DFT results

crystal; symmetry; system; functional; E_vac − E_F [eV]
(110) intermetallic Ti₂Rh surface; I4/mmm, tetragonal; terminated by Ti₂Rh over Ti₂Rh; r2SCAN meta-GGA; 4.23